Calculations on H_i near the SiO2/Si0.75Ge0.25(110) interface, Si0.75Ge0.25 coherently strained to Si (d = 8.5 Å from interface 2 into Si0.75Ge0.25, q = +1: 2 Si neighbours, q = -1: 1 Si neighbours) with HSE (remark: one site in one model; shallow levels aren't counted) yield a thermodynamically stable charge state for EF at the Si0.75Ge0.25 valence band maximum of 1 e and a stable charge state at the CBM of Si0.75Ge0.25 of -1 e. With HISS, we obtain for a near-interface Si vacancy in a pseudomorphic Si0.75Ge0.25/Si(001) heterostructure (4.8 Å deep on the Si side of interface 1, 4 Si bonds at the site) (remark: one site in one model; shallow levels aren't counted) a thermodynamically stable charge state for EF at the Si0.75Ge0.25 valence band maximum of 1 e and a stable charge state at the CBM of Si0.75Ge0.25 of -2 e. Calculations on In on Si's site near the interface of HfO2/SiO2 on Si0.75Ge0.25(001) strained to Si (3.0 Å deep in Si0.75Ge0.25, from interface 1 at its top (001) face bordering SiO2) with HSE (remark: one site in one model; shallow levels aren't counted) yield a thermodynamically stable charge state for EF at the Si0.75Ge0.25 valence band maximum of 0.00 e and a stable charge state at the CBM of Si0.75Ge0.25 of -1 e.